DFT results

Crystal  Space group  Case  Method  Remark  Isotropic ⁵⁵Mn HFC a_iso [MHz]  Axial hyperfine constant b(⁵⁵Mn) (A∥ = A_iso + 2b) [MHz]
wurtzite GaN  P6_3mc, no. 186  pair made of a Sc dopant on a Ga site and a Mn dopant on a Ga site, charge +1, spin 3/2, about Cs symmetry, nucleus: Mn with 4 N at 1.85 to 1.96 Å, part of the defect and with the most spin  DD-PBE0 on HSE06 geometries  transition-metal guests' couplings missed their lab check; the orbital term is left out, and may be large  -90.5  28.9